r2SCAN+U+rVV10 gives Mn2VI6 (Pnnm) a shear elastic modulus of 17 GPa and a Young's modulus of elasticity of 43 GPa.

r2SCAN+rVV10 gives stannite Ag2CdGeSe4 (I-42m) a ρ of 5.72 g cm⁻³, an E_compound − E_competing phases of 21 meV/atom and an atomisation energy per atom of 3.15 eV/atom.

r2SCAN meta-GGA gives the (01-12) surface of Al2CO (R-3m) an ionization energy of 3.4 eV.

HSE06 hybrid DFT gives CaMnZnP2 (P2/m) a calculated electronic band gap of 1.6 eV.